Simulation summary

Task: estimate the HSE06 on r²SCAN geometries result for an O atom (bonded to 2 In, 1 Ga and 1 Zn; 2.81 Å from the defect) at an O vacancy holding one H (charge -1; as H on metal; the missing O was bonded to 3 In; nearest metals In at 1.7 Å, In at 2.1 Å, In at 2.3 Å, Ga at 3.0 Å and Zn at 3.1 Å) in amorphous multicomponent oxide with In, Ga and Zn cations in a mole ratio of 4:2:3 (remark: such values missed their lab check; a learned potential made the glass; it may ionize in a larger cell; metals trap two of the electrons, and in HSE06 such forms are almost never as stable as charge +1).
Answer: NQCC C_Q for ¹⁷O 2.81 MHz

Q: What does LAK on r²SCAN geometries give for an O atom (bonded to 4 Zn; 3.96 Å from the defect) at an O vacancy holding one H (charge -1; as H on metal; the missing O was bonded to 4 Zn; nearest metals Zn at 1.8 Å, Zn at 1.9 Å, Zn at 2.2 Å, Zn at 2.8 Å and Zn at 3.4 Å) in In-Zn-O in the amorphous phase (In:Zn at. ratio 1:5) (remark: such values missed their lab check; a learned potential made the glass; it may ionize in a larger cell; metals trap two of the electrons, and in HSE06 such forms are almost never as stable as charge +1)?
A: The NQCC C_Q for ¹⁷O is -1.95 MHz.

Q: What does HSE06 on r²SCAN geometries give for an O atom (bonded to 1 Ga and 3 Zn at 1.85 to 2.43 Å) in reduced-density amorphous InGaZnO4 (ρ = 5.24 g cm⁻³) (sample 3, generated by quenching, no defect introduced) (remark: such values missed their lab check; a learned potential made the glass)?
A: The NQCC C_Q for ¹⁷O is 4.19 MHz.

Task: estimate the DFT-r2SCAN result for an O atom (bonded to 2 In, 1 Ga and 1 Zn at 1.92 to 2.29 Å) in amorphous multicomponent oxide with In, Ga and Zn cations in a mole ratio of 1:2:1 (sample 4, generated by quenching, no defect introduced) (remark: such values missed their lab check; a learned potential made the glass).
Answer: NQCC C_Q for ¹⁷O 2.70 MHz and electric field gradient asymmetry parameter 0.33

Q: What does LAK on r²SCAN geometries give for an O atom (bonded to 1 In and 3 Zn; 4.00 Å from the defect) at interstitial H (charge -1; as a hydroxyl; nearest metals Zn at 2.3 Å, Zn at 2.6 Å, Zn at 2.6 Å, Zn at 2.6 Å and Zn at 2.7 Å) in In-Zn-O in the amorphous phase (In:Zn at. ratio 1:2) (remark: such values missed their lab check; a learned potential made the glass; it may ionize in a larger cell; metals trap two of the electrons, and in HSE06 such forms are almost never as stable as charge +1)?
A: The NQCC C_Q for ¹⁷O is -1.41 MHz.

Task: estimate the DFT-r2SCAN result for an O atom (bonded to 1 In, 1 Ga and 1 Zn; 3.13 Å from the defect) at interstitial H (charge -1; as H on metal; nearest metals Ga at 1.6 Å, In at 2.5 Å, Zn at 3.3 Å, Zn at 3.3 Å and In at 3.3 Å) in amorphous multicomponent oxide with In, Ga and Zn cations in a mole ratio of 2:2:1 (remark: such values missed their lab check; a learned potential made the glass; usually not the lowest form at this charge).
Answer: NQCC C_Q for ¹⁷O 4.79 MHz and electric field gradient asymmetry parameter 0.84

Q: What does LAK on r²SCAN geometries give for an O atom (bonded to 3 In; 3.02 Å from the defect) at interstitial H (charge +1; as a hydroxyl; nearest metals Zn at 2.5 Å, In at 2.6 Å, Ga at 2.6 Å, In at 2.7 Å and In at 3.0 Å) in amorphous multicomponent oxide with In, Ga and Zn cations in a mole ratio of 4:1:1 (remark: such values missed their lab check; a learned potential made the glass)?
A: The NQCC C_Q for ¹⁷O is 2.96 MHz.

Q: What does DFT-r2SCAN give for an O atom (bonded to 2 In and 1 Ga; 2.88 Å from the defect) at an O vacancy holding one H (charge -1; as H on metal; the missing O was bonded to 2 In, 1 Ga and 1 Zn; nearest metals In at 2.1 Å, Zn at 2.1 Å, Ga at 2.1 Å, In at 2.2 Å and Zn at 3.3 Å) in amorphous In-Ga-Zn oxide (In:Ga:Zn = 2:1:3) (remark: such values missed their lab check; a learned potential made the glass; metals trap two of the electrons, and in HSE06 such forms are almost never as stable as charge +1; includes a lasting rearrangement of the glass)?
A: The NQCC C_Q for ¹⁷O is -5.32 MHz and the electric field gradient asymmetry parameter is 0.78.